DFT results

PBEsol gives Al2Cu3 (R-3m) (on the lattice of Co2Cu3) an average nearest-neighbor distance ⟨dNN⟩ of 2.448 angstrom and an average nearest-neighbor distance at the 12-coordinate Al site of 2.534 angstrom.